DFT results

formula	space group	system	theory	remark	result
orthorhombic Si2CN4 (silicon carbodiimide nitride)	#41	Mg atom occupying a C lattice site (MgC)	DD-RSH-CAM	-	ZPL for capture of a valence-band hole (initial charge state -2) 4.44 eV; lattice reorganization energy λ (h⁺ capture, initial q = -2) 2.07 eV; average phonon energy ⟨ħω⟩ for hole trapping at a defect of charge -2 61 meV; classical activation energy for non-radiative capture of a hole by the defect with charge -2 0.68 eV; peak emission energy Eem for hole capture at charge -2 (if radiative) 2.37 eV; luminescence band width at 300 K for capture of a hole by the defect with charge -2 0.92 eV
ScAl7N8	Cm	Sr on Al's site, an ordered alloy, on the 2a site with 4 N neighbours at a mean 1.91 Å	DFT-HSE06	not checked against measurements	zero-phonon line (ZPL) for electron capture at q = 0 4.06 eV; lattice reorganization energy λ (e⁻ capture, initial q = 0) 0.73 eV; mean phonon energy ħω for electron capture at q = 0 73 meV; lower-bound estimate of the Huang–Rhys parameter S for electron trapping in charge state 0 10.1; classical nonradiative multiphonon (NMP) barrier for electron capture in charge state 0 3.76 eV; photoluminescence peak energy for radiative recombination of a conduction-band electron with the defect in charge state 0 3.32 eV
corundum-type gallium sesquioxide	-	Ir atom occupying a Ga lattice site (IrGa)	r2SCAN with HSE06 band edges	-	ZPL for capture of a valence-band hole (initial charge state 0) 2.52 eV; lattice reorganization energy λ (h⁺ capture, initial q = 0) 0.81 eV; average phonon energy ⟨ħω⟩ for hole trapping at a defect of charge 0 73 meV; lower bound on the HR factor for hole capture at charge 0 11.0; classical activation energy for non-radiative capture of a hole by the defect with charge 0 0.92 eV; luminescence band width at 300 K for capture of a hole by the defect with charge 0 0.61 eV
tetragonal AlInP2	#115	Ru atom occupying an In lattice site (RuIn)	DD-RSH-CAM	-	ZPL for capture of a valence-band hole (initial charge state -1) 1.42 eV; lattice reorganization energy λ (h⁺ capture, initial q = -1) 0.20 eV; average phonon energy ⟨ħω⟩ for hole trapping at a defect of charge -1 37 meV; lower bound on the HR factor for hole capture at charge -1 5.4; classical activation energy for non-radiative capture of a hole by the defect with charge -1 1.88 eV; peak emission energy Eem for hole capture at charge -1 (if radiative) 1.22 eV
luzonite AlAs4Ga3	#215	Re atom occupying a Ga lattice site (ReGa), ordered phase of the alloy	r2SCAN with HSE06 band edges	-	zero-phonon line (ZPL) for electron capture at q = +1 1.20 eV; lattice reorganization energy λ (e⁻ capture, initial q = +1) 0.08 eV; emission bandwidth at 300 K for electron capture by a center of charge +1 0.15 eV
FeSi-type ruthenium monosilicide	#198	Au interstitial (Au(i))	r2SCAN with HSE06 band edges	an unsure finite-size correction; a lower state may be missing; a charge may not be stable; this method missed its lab check on levels	ZPL for capture of a valence-band hole (initial charge state 0) 0.38 eV
orthorhombic diantimony triselenide	-	Pt atom occupying a Sb lattice site (PtSb), Wyckoff position 4c, coordinated by 6 Se at an average distance of 2.95 Å	r2SCAN+rVV10 with HSE06 band edges	-	zero-phonon line (ZPL) for electron capture at q = +3 0.72 eV
HfZrO4 (hafnium zirconate)	#65	Cr atom occupying a Zr lattice site (CrZr)	DFT-HSE06	this method missed its lab check on levels	zero-phonon line (ZPL) for electron capture at q = 0 4.11 eV; lattice reorganization energy λ (e⁻ capture, initial q = 0) 1.07 eV; mean phonon energy ħω for electron capture at q = 0 80 meV; lower-bound estimate of the Huang–Rhys parameter S for electron trapping in charge state 0 13.4; classical nonradiative multiphonon (NMP) barrier for electron capture in charge state 0 2.15 eV; photoluminescence peak energy for radiative recombination of a conduction-band electron with the defect in charge state 0 3.04 eV
Zn4SeS3	P-43m	Hf on Zn's site, an ordered alloy	r2SCAN with HSE06 band edges	-	ZPL for capture of a valence-band hole (initial charge state +1) 2.04 eV; lattice reorganization energy λ (h⁺ capture, initial q = +1) 0.29 eV; average phonon energy ⟨ħω⟩ for hole trapping at a defect of charge +1 32 meV; lower bound on the HR factor for hole capture at charge +1 9.1; classical activation energy for non-radiative capture of a hole by the defect with charge +1 2.63 eV; luminescence band width at 300 K for capture of a hole by the defect with charge +1 0.31 eV
tetragonal ZrSiO4 (zirconium(IV) silicate)	#141	Mo interstitial (Mo(i))	r2SCAN with HSE06 band edges	a lower state may be missing; an unsure finite-size correction	zero-phonon line (ZPL) for electron capture at q = +3 3.58 eV; lattice reorganization energy λ (e⁻ capture, initial q = +3) 0.94 eV; mean phonon energy ħω for electron capture at q = +3 76 meV; lower-bound estimate of the Huang–Rhys parameter S for electron trapping in charge state +3 12.4; classical nonradiative multiphonon (NMP) barrier for electron capture in charge state +3 1.85 eV; emission bandwidth at 300 K for electron capture by a center of charge +3 0.66 eV
monoclinic Al3N4Y	#8	Li atom occupying an Al lattice site (LiAl), ordered alloy, Wyckoff position 2a, coordinated by 4 N at an average distance of 1.95 Å	r2SCAN with HSE06 band edges	-	zero-phonon line (ZPL) for electron capture at q = 0 1.94 eV; lattice reorganization energy λ (e⁻ capture, initial q = 0) 2.31 eV; mean phonon energy ħω for electron capture at q = 0 28 meV; lower-bound estimate of the Huang–Rhys parameter S for electron trapping in charge state 0 81.2; classical nonradiative multiphonon (NMP) barrier for electron capture in charge state 0 0.02 eV
c-boron nitride	-	Sc atom occupying a B lattice site (ScB)	r2SCAN with HSE06 band edges + a polaron self-interaction correction	-	zero-phonon line (ZPL) for electron capture at q = +1 5.62 eV; lattice reorganization energy λ (e⁻ capture, initial q = +1) 0.61 eV; mean phonon energy ħω for electron capture at q = +1 124 meV; lower-bound estimate of the Huang–Rhys parameter S for electron trapping in charge state +1 4.9; classical nonradiative multiphonon (NMP) barrier for electron capture in charge state +1 10.34 eV; emission bandwidth at 300 K for electron capture by a center of charge +1 0.65 eV
rhombohedral barium metatitanate	#160	Mo interstitial (Mo(i))	DD-RSH-CAM	a lower state may be missing; a charge may not be stable; the guest may have taken a host atom's site; this method missed its lab check on levels	ZPL for capture of a valence-band hole (initial charge state +4) 2.69 eV; lattice reorganization energy λ (h⁺ capture, initial q = +4) 1.32 eV; average phonon energy ⟨ħω⟩ for hole trapping at a defect of charge +4 57 meV; lower bound on the HR factor for hole capture at charge +4 23.2; classical activation energy for non-radiative capture of a hole by the defect with charge +4 0.36 eV; peak emission energy Eem for hole capture at charge +4 (if radiative) 1.37 eV
cubic CdMg3Te4	#215	W atom occupying a Mg lattice site (WMg), ordered phase of the alloy	DFT-HSE06	-	ZPL for capture of a valence-band hole (initial charge state 0) 1.56 eV; lattice reorganization energy λ (h⁺ capture, initial q = 0) 0.29 eV; average phonon energy ⟨ħω⟩ for hole trapping at a defect of charge 0 21 meV; lower bound on the HR factor for hole capture at charge 0 13.5; classical activation energy for non-radiative capture of a hole by the defect with charge 0 1.41 eV; peak emission energy Eem for hole capture at charge 0 (if radiative) 1.27 eV
alpha-dibismuth triselenide	-	Pd atom occupying a Bi lattice site (PdBi)	DD-RSH-CAM	a charge may not be stable; this method missed its lab check on levels	zero-phonon line (ZPL) for electron capture at q = 0 0.48 eV; lattice reorganization energy λ (e⁻ capture, initial q = 0) 0.46 eV; mean phonon energy ħω for electron capture at q = 0 12 meV; lower-bound estimate of the Huang–Rhys parameter S for electron trapping in charge state 0 38.3; classical nonradiative multiphonon (NMP) barrier for electron capture in charge state 0 0.00 eV
zinc-blende ZnTe	-	Pb atom occupying a Zn lattice site (PbZn)	DD-RSH-CAM	-	zero-phonon line (ZPL) for electron capture at q = +1 1.95 eV; lattice reorganization energy λ (e⁻ capture, initial q = +1) 0.28 eV; mean phonon energy ħω for electron capture at q = +1 15 meV; classical nonradiative multiphonon (NMP) barrier for electron capture in charge state +1 2.54 eV; photoluminescence peak energy for radiative recombination of a conduction-band electron with the defect in charge state +1 1.68 eV; emission bandwidth at 300 K for electron capture by a center of charge +1 0.29 eV
MgAl2O4 spinel	Fd-3m	Sr on Al's site	DD-RSH-CAM	a lower state may be missing; this method missed its lab check on levels	zero-phonon line (ZPL) for electron capture at q = 0 6.69 eV; lattice reorganization energy λ (e⁻ capture, initial q = 0) 1.41 eV; mean phonon energy ħω for electron capture at q = 0 71 meV; lower-bound estimate of the Huang–Rhys parameter S for electron trapping in charge state 0 19.8; classical nonradiative multiphonon (NMP) barrier for electron capture in charge state 0 4.94 eV; photoluminescence peak energy for radiative recombination of a conduction-band electron with the defect in charge state 0 5.28 eV
ordered inverse spinel dizinc stannate	#91	B atom occupying a Sn lattice site (BSn)	r2SCAN with HSE06 band edges + a polaron self-interaction correction	this method missed its lab check on levels	zero-phonon line (ZPL) for electron capture at q = 0 1.82 eV; lattice reorganization energy λ (e⁻ capture, initial q = 0) 0.85 eV; mean phonon energy ħω for electron capture at q = 0 52 meV; lower-bound estimate of the Huang–Rhys parameter S for electron trapping in charge state 0 16.4; classical nonradiative multiphonon (NMP) barrier for electron capture in charge state 0 0.27 eV; emission bandwidth at 300 K for electron capture by a center of charge 0 0.57 eV
CuAu-I AlAs2Ga	-	P atom occupying an Al lattice site (PAl), ordered phase of the alloy	DD-RSH-CAM	-	zero-phonon line (ZPL) for electron capture at q = +2 1.13 eV; lattice reorganization energy λ (e⁻ capture, initial q = +2) 0.20 eV; mean phonon energy ħω for electron capture at q = +2 28 meV; lower-bound estimate of the Huang–Rhys parameter S for electron trapping in charge state +2 7.0; classical nonradiative multiphonon (NMP) barrier for electron capture in charge state +2 1.11 eV; photoluminescence peak energy for radiative recombination of a conduction-band electron with the defect in charge state +2 0.94 eV
tetragonal Al2AsSb	#115	Ba atom occupying an Al lattice site (BaAl), ordered phase of the alloy	DFT-HSE06	not checked against measurements	zero-phonon line (ZPL) for electron capture at q = 0 0.77 eV; lattice reorganization energy λ (e⁻ capture, initial q = 0) 0.32 eV; mean phonon energy ħω for electron capture at q = 0 22 meV; classical nonradiative multiphonon (NMP) barrier for electron capture in charge state 0 0.16 eV; photoluminescence peak energy for radiative recombination of a conduction-band electron with the defect in charge state 0 0.45 eV; emission bandwidth at 300 K for electron capture by a center of charge 0 0.31 eV
orthorhombic diantimony trisulfide	-	C interstitial (C(i))	r2SCAN+rVV10 with HSE06 band edges	a lower state may be missing	ZPL for capture of a valence-band hole (initial charge state +3) 0.94 eV; lattice reorganization energy λ (h⁺ capture, initial q = +3) 0.42 eV; average phonon energy ⟨ħω⟩ for hole trapping at a defect of charge +3 18 meV; lower bound on the HR factor for hole capture at charge +3 22.7; classical activation energy for non-radiative capture of a hole by the defect with charge +3 0.17 eV; luminescence band width at 300 K for capture of a hole by the defect with charge +3 0.35 eV
yttrium aluminum garnet (Y3Al5O12)	-	Pd atom occupying an Y lattice site (PdY)	DD-RSH-CAM	-	zero-phonon line (ZPL) for electron capture at q = 0 5.09 eV; lattice reorganization energy λ (e⁻ capture, initial q = 0) 1.52 eV; mean phonon energy ħω for electron capture at q = 0 73 meV; lower-bound estimate of the Huang–Rhys parameter S for electron trapping in charge state 0 20.7; classical nonradiative multiphonon (NMP) barrier for electron capture in charge state 0 2.11 eV; photoluminescence peak energy for radiative recombination of a conduction-band electron with the defect in charge state 0 3.58 eV